ωB97M-V//ωB97X-D3(BJ) gives the gas-phase abstraction Si(CH3)3(N(CH3)2) + Cl → Si(CH3)3(N(CH2)(CH3)) + HCl a ΔH_r(T = 298 K) of -54.1 kJ mol⁻¹, a Gibbs free energy of reaction at 100 °C and 1 bar of -66.1 kJ mol⁻¹, a Gibbs free energy of reaction at 200 °C and 1 bar of -69.6 kJ mol⁻¹, a Gibbs free energy of reaction at 300 °C and 1 bar of -73.2 kJ mol⁻¹ and a Gibbs free energy of reaction at 400 °C and 1 bar of -76.9 kJ mol⁻¹. r2SCAN+rVV10//rev-vdW-DF2 gives CH₃O adsorbed on the MeCp-precovered Ru(0001) surface (1.9 MeCp/nm²) (simulation cell of 1.59 nm² in the surface plane) (remark: the same calculation in rev-vdW-DF2 missed its lab check on clean surfaces) an energy of formation from CH₄(g), H₂O(g) and H₂(g) of 0.43 eV. r2SCAN ΔSCF on r2SCAN+rVV10 geometries predicts that a surface Ti atom (bonded to 5 N, and to C of the adsorbate; 0.1 Å above the adsorbate-free surface's top heavy atom) beside the adsorbed product of the step ZnEt2 → ZnEt* + Et* on bare TiN (100) substrate (coverage = 0.86/nm2) (remark: its lab check passed, but had no case like this; its calibration, in a metal, may not carry over; the product may have lower forms) has a Ti 2p3/2 core-level binding energy (CLBE, Fermi-level reference, aligned to one measured peak) of 455.11 eV. LAK on r2SCAN geometries predicts that an In atom (bonded to 6 O; 2.90 Å from the defect) at an O vacancy holding two H (charge +2; as one H on metal and a hydroxyl; the missing O was bonded to 3 Ga; nearest metals Ga at 1.8 Å, Ga at 2.3 Å, Ga at 2.7 Å, Ga at 3.0 Å and Ga at 3.0 Å) in amorphous oxide of In and Ga in the atomic ratio 1:2 (remark: such values missed their lab check, which had only other elements; a learned potential made the glass) has a C_Q(¹¹⁵In) of -229 MHz. HSE06 on r2SCAN geometries gives an O atom (bonded to 1 In and 2 Ga at 1.87 to 2.17 Å) in amorphous oxide of In and Ga in the atomic ratio 2:1 (quenched, defect-free, sample ID 5) (remark: such values missed their lab check; a learned potential made the glass) a ¹⁷O quadrupole coupling constant (C_Q) of 5.41 MHz. r2SCAN gives an O atom (bonded to 1 In and 2 Ga; 2.34 Å from the defect) at an O vacancy (charge +2; the missing O was bonded to 1 In and 2 Ga; nearest metals Ga at 2.4 Å, Ga at 2.6 Å, In at 2.6 Å, In at 3.0 Å and Ga at 3.1 Å) in amorphous In-Ga oxide (In:Ga = 1:5) (remark: not checked against measurements; a learned potential made the glass; includes a lasting rearrangement of the glass; without the cell's charged background, about 0.2 eV higher per unit of positive charge; with the core hole its sign may differ) an O 1s binding energy shift without final-state effects, relative to the O average in the defect-free film of 0.61 eV and an initial-state contribution to the O 1s binding energy shift, referenced to the same atom with no defect present of 0.62 eV. DD-PBE0 on HSE06 geometries predicts that N on As's site next to O on As's site in zinc-blende GaAs (space group F-43m) (charge 0, spin 1/2, about Cs symmetry, nucleus: As with 4 Ga at 2.45 to 2.46 Å, 6.28 Å from the atom with the most spin, mean of 2 alike) (remark: this charge is never the stable one) has a N↑ − N↓ in the atom's Voronoi cell of 0.016 electrons. r2SCAN predicts that a Ga atom (bonded to 5 O; 3.35 Å from the defect) at an O vacancy holding one H (charge -1; as H on metal; the missing O was bonded to 1 Ga and 3 Zn; nearest metals Zn at 1.7 Å, Zn at 1.9 Å, Ga at 2.2 Å, Zn at 2.6 Å and Ga at 3.2 Å) in amorphous oxide of Ga and Zn in the atomic ratio 1:1 (remark: not checked against measurements; a learned potential made the glass; metals trap two of the electrons; without the cell's charged background, about 0.2 eV higher per unit of positive charge; with the core hole its sign may differ) has a Ga 1s binding energy shift without final-state effects, relative to the Ga average in the defect-free film of -0.15 eV and an initial-state contribution to the Ga 1s binding energy shift, referenced to the same atom with no defect present of -0.12 eV. r2SCAN predicts that a Si atom (bonded to 3 O at 1.63 to 1.66 Å and 1 Si at 2.51 Å; 1.4 Å from the defect's centre; 4.8 Å into the amorphous SiO2 from the electrode's outer plane) at an O vacancy (3.8 Å into the amorphous SiO2 from the electrode's outer plane) in a stack of Ru(0001)/a-SiO₂/Ru(0001) stack with 1.1 extra O atoms per nm² (remark: one small model of the interface) has a ground-state atoms-in-molecules (AIM) charge on Si of 2.44 e and an occupancy gain of the atom carrying the core hole (states within about ±1 eV of E_F) of 0.02. HISS predicts that Mo on Ti's site in rutile TiO2 (space group P42/mnm) (net spin 1 μB at charge +1 and 2 μB at charge 0) (remark: depends on the cell's size) has a mass-weighted structural difference ΔQ = (Σ m_i ΔR_i²)^½ between charge states +1 and 0 of 2.39 amu^½ Å and a largest shift in atomic position between the relaxed +1 and 0 charge states of 0.12 Å. LAK on r2SCAN geometries gives an O atom (neighbours Ga at 1.80 Å (which has 4 O), Ga at 1.83 Å (4 O); 2.47 Å from the defect) at interstitial H (charge -1; as H on metal; nearest metals Ga at 1.6 Å, Ga at 1.6 Å, Ga at 2.9 Å, Ga at 3.0 Å and Ga at 3.3 Å) in amorphous oxide of Ga and Zn in the atomic ratio 5:1 (remark: such values missed their lab check; a learned potential made the glass; usually not the lowest form at this charge; the sign means little, as η is near 1) a ¹⁷O quadrupole coupling constant (C_Q) of 4.69 MHz and an EFG asymmetry parameter η of 0.99. rev-vdW-DF2 predicts that the reaction Ir(CH2CHCH2)* → Ir* + CH2CHCH2* on Si-terminated IrSi(011) (axes b < a < c) precovered with 15.3 Si per nm² (1.57 nm² cell) (remark: this method missed its lab check on clean surfaces' barriers; the surface itself rearranges; an adsorbed state may be short-lived; the layer is metastable; no saddle was found on the path) has an E_max(proposed path) − E(adsorbed reactant) of 0.60 eV and a height of the proposed path's energy maximum above the individually adsorbed products of 0.23 eV. TASK on r2SCAN geometries gives Te-doped BP (F-43m, 6.7×10²⁰ cm⁻³, 1.56% of P sites substituted) (periodic dopants in the neutral charge state, lattice vectors of the r2SCAN-relaxed undoped host, spin-orbit effects omitted) (remark: not checked against measurements) an impurity scattering potential for electrons (rms matrix element times cell volume) at q = 0.69 Å⁻¹ and 0.04 eV from the conduction band edge of 13 eV Å³. r2SCAN predicts that Mo→Ni substitution (Mo in place of Ni) at the Σ3 (111)[1-10] symmetric tilt GB in CsCl-structure NiAl (Ni substitutional site, 1.2 Å off the boundary plane, 1 solute/0.57 nm²) (remark: not checked against measurements) has a segregation energy E_seg (zero: solute substituting in bulk NiAl, negative: bound) of 0.55 eV. rev-vdW-DF2 predicts that Co(acac)2 adsorbed on Co/Si-terminated CoSi(100) precovered with 10.2 H per nm² (1.56 nm² cell, acac: acetylacetonate) has a sum of net atomic Bader charges over the adsorbate of -0.23 e, a work function change upon adsorption, ΔΦ of -1.08 eV and a highest unscaled harmonic adsorbate frequency ω_max of 3099 cm⁻¹. PBE0-D3(BJ) on r2SCAN+rVV10 geometries gives one Cl2 molecule in bond-switch-generated a-SiO₂ of normal density (lowest-energy interstitial site of one cell, centre 3.1 Å from the nearest pristine host atom, shortest contact with the host Cl···O 2.68 Å) (remark: not checked against measurements; the glass is a bond-switching model) a solution energy (relative to the free gas, negative if bound) of -0.55 eV. ωB97M-V/SMD//B3LYP-D4 predicts that the first transition state in the aqueous cleavage of the Si-Si bond of SiF3-SiH2CH3 (a cluster model of carbon-doped silicon) by HF (3 further explicit waters, etchant at 1 mol/L, associative path; at this point: Si-F forms and H transfer) has a Wiberg bond index (WBI) for the Si-Si bond to the departing group of 0.92, an intrinsic atomic orbital partial charge on the central silicon atom of 1.64 e, an IAO charge on the leaving Si of 0.60 e and a Si-F Wiberg bond order (forming bond) of 0.14. harmonic transition-state theory on RPBE//rev-vdW-DF2 gives HCOOH* dissociation to CHOH* + O* on CH₂CHCH₂/Rh(211) with 2.8 CH₂CHCH₂ species/nm² (simulation cell of 1.07 nm² in the surface plane) (remark: the barrier may be too high, as the path starts above the reactants' lowest state; the layer rearranges into a higher form than its reference, and a lower one may exist; the reactant is unbound in this method, so this means little) a base-10 logarithm of the forward reaction rate constant in s⁻¹ at 200 °C of -4.3, a base-10 logarithm of the forward reaction rate constant in s⁻¹ at 300 °C of -1.4 and a base-10 logarithm of the forward reaction rate constant in s⁻¹ at 400 °C of 0.6. PBEsol predicts that TaC (space group Fm-3m) (in tension along [110], other stresses relaxed) (remark: the same calculation in r2SCAN missed its lab check; in r2SCAN an instability sets in before the peak) has an ideal tensile strength (first maximum of the true stress) of 65.7 GPa. DD-PBE0 on HSE06 geometries predicts that the (F_O–Sr_Hf) defect complex in baddeleyite-type hafnium oxide (charge 0, spin 1/2, on the O site with 3 Hf at a mean 2.08 Å, about C1 symmetry, nucleus: Sr with 1 F at 2.30 Å and 6 O at 2.31 to 2.47 Å, part of the defect, 2.37 Å from the atom with the most spin) (remark: this charge is never the stable one; the sign means little, as η is near 1) has a ⁸⁷Sr quadrupole coupling e²Qq/h of -69.0 MHz. HSE06 gives Bi on Al's site in α-Al2O3 (space group R-3c) (charge -1, spin 1/2, about C3 symmetry, nucleus: Al with 6 O at 1.80 to 1.99 Å, 3.92 Å from the atom with the most spin, mean of 3 alike) (remark: the isotropic part lacks core polarization) a smallest-magnitude principal value of the ²⁷Al hyperfine tensor of 3.45 MHz, a principal ²⁷Al hyperfine coupling of second-largest magnitude of 3.87 MHz and a principal ²⁷Al hyperfine coupling of largest magnitude of 5.18 MHz. PBE0-D3(BJ) on r2SCAN+rVV10 geometries gives the reaction In-O + H2 → In-H + H-O of one molecule with one In-O bond in amorphous phase of InGaZnO₄ (for the bond with the lowest-lying transition state identified) (remark: barely checked against measurements; a learned potential made the glass; probably about 0.2 eV too low, to judge by coupled cluster on molecules; the search is unsure in glasses with a metal; reducing the cations instead may be far more favourable) an E_a (from the molecule's lowest state next to the bond) of 0.24 eV. DD-PBE0 on HSE06 geometries gives C on O's site next to Ca on Ga's site in β-Ga2O3 (space group C2/m) (charge 0, spin 1/2, on the O site with 3 Ga at a mean 1.91 Å and the Ga site with 6 O at a mean 2.00 Å, about C1 symmetry, nucleus: O with 3 Ga at 1.83 to 1.99 Å, 2.71 Å from the atom with the most spin) a ¹⁷O Fermi contact term of -23.4 MHz, a ¹⁷O anisotropic HFCC A_aniso (A∥ = A_iso + 2A_aniso) of -4.73 MHz, a ¹⁷O quadrupolar coupling constant C_Q of 4.74 MHz and a N↑ − N↓ in the atom's Voronoi cell of 0.029 electrons. r2SCAN+rVV10 predicts that Mg-Hf co-doped wurtzite GaN with 8.33% Mg and 8.33% Hf on the cation sites ((0001) epitaxial film, 0% biaxial strain, alloy modeled by one Ga₄₀Mg₄Hf₄N₄₈ SQS, polarization reversal of 48 formula units along the lowest path found without constraints) (remark: not checked against measurements) has a polarization reversal barrier of 103.7 meV per formula unit. PBEsol on r2SCAN geometries gives an extra Al atom in amorphous MoN (relaxed from the largest voids, mean over sites) (remark: the same calculation in r2SCAN missed its lab check; a learned potential made the glass; other atoms move most in some hops; single hops understate the barrier to diffusion) a dissolution energy at the saddle point of the lowest-barrier hop, relative to bulk Al of 0.43 eV. r2SCAN ΔSCF on HSE06 geometries gives a Ga atom (bonded to 3 N at 2.05 to 2.08 Å and 1 Hf at 2.96 Å; 3.8 Å from the defect's centre; 0.6 Å into the GaN from the interface at the Ga face (0001) of GaN) at an O vacancy (charge 0; 2.5 Å into the amorphous HfO2 from the interface at the Ga face (0001) of GaN) in a stack of HfO2 on GaN(0001) (remark: atoms' shifts narrowly missed their lab check; one small model of the interface; atoms move off their sites) a Ga 2p binding energy minus its average over interior sites of the GaN without the defect of -1.06 eV. ωB97X-D3(BJ) predicts that gaseous AsCl2(NiPr2) (name: dichloro(diisopropylamino)arsine) has a Hirshfeld partial charge on arsenic of 0.35 e, a charge on each chlorine atom by Hirshfeld partitioning of -0.17 e and a Hirshfeld fragment charge, NiPr₂ of -0.01 e. rev-vdW-DF2 on r2SCAN+rVV10 geometries gives one CO2 molecule in boron-doped amorphous silica (4 B per 15 Si, Si₃₀B₈O₇₂ supercell) (at one cell's bottleneck, in a ring of 6 Si, 2 B and 8 O atoms, centred 1.98 Å from the nearest atom of the undisturbed glass, closest contact C to O 2.32 Å) (remark: not checked against measurements; the glass is a bond-switching model) a percolation barrier for permeation through the glass, measured from the free gas of 0.83 eV and a diffusion barrier (highest point on the lowest-barrier path through the glass, relative to the lowest-energy site) of 1.26 eV. RPBE predicts that Ru substituting for Ti at the coincidence interface of C54 TiSi2(001) with Ti-terminated TiN(111) (one solute atom per 1.38 nm², matched at 7:19 surface cells, rotated by 4.2°, TiN strained by -3.1% and -3.6%, with a the shortest axis and c the longest) (remark: the same calculation in r2SCAN missed its lab check; an idealized interface, with no sites tried inside the TiN; the host has moments that may be an artifact; the interface was relaxed in a higher electronic state; the conductor would break within itself first) has a Rice-Wang ΔW_sep per solute, solute retained on the cleaved TiN surface (< 0 embrittling) of 1.82 eV. r2SCAN-D4//ωB97X-D3(BJ) gives the gas-phase protolysis MnCp2 + CH3CH2OH → Mn(CH3CH2O)Cp + CpH (remark: the same calculation in ωB97M-V missed its lab check on transition metals' reaction enthalpies; a ground state's spin is unsure) a ΔH_r(T = 298 K) of 31.5 kJ mol⁻¹. DD-r2SCAN predicts that the (Au_Si–Liᵢ) defect complex in silicon-I (total magnetic moment 1 μB for q = -1 and 0 μB for q = -2) has a double acceptor level (−/2−) above E_v of 1.12 eV and a double acceptor level (−/2−) below E_c of 0.03 eV. r2SCAN+rVV10 gives a surface Ir atom (bonded to O and 9 Ir, and to Cl of the adsorbate; 1.1 Å below the adsorbate-free surface's top heavy atom) beside intact adsorbed MoOCl4 on (111) surface of iridium with 25% of its fcc hollows occupied by oxygen in a 2×2 superstructure (coverage = 0.98/nm2) (remark: at best metastable, as a reacted form is lower) a r(Ir-O) of 2.05 Å, a smallest bond length d(Ir–Ir) of 2.60 Å, a largest bond length d(Ir–Ir) of 2.90 Å and a bond length between surface Ir and adsorbate Cl of 2.41 Å.